monoclinic Nd₄Al₂O₉ (space group P2₁/c) was studied in r2SCAN, where its volume equals 15 Å³ per atom.
Within r2SCAN, orthorhombic TiMnCo₄Ge₂ (space group Amm2) is found to have a volume of 12 Å³ per atom.